hexagonal WC (P-6m2, no. 187); revPBE; longitudinal sound velocity: 6.97 km/s; shear wave velocity: 4.25 km/s; T_Debye: 633 K [lab value: longitudinal speed of sound 7060 m/s (ceramic, hot-pressed armor-grade), transverse speed of sound 4.3 km/s (ceramic, hot-pressed, 2.8 wt% W2C, about 1% porosity), Debye temperature 493 K (calorimetric)]